First-principles data

Task: estimate the HSE06 result for P on F's site in rutile MgF2 (P42/mnm).
Answer: r_min(P–F), charge state q = +4 1.58 Å, off-center displacement of P (charge state +4) 1.51 Å, r_min(P–F), charge state q = +3 1.62 Å, off-center displacement of P (charge state +3) 1.48 Å, r_min(P–F), charge state q = +2 1.69 Å and off-center displacement of P (charge state +2) 1.34 Å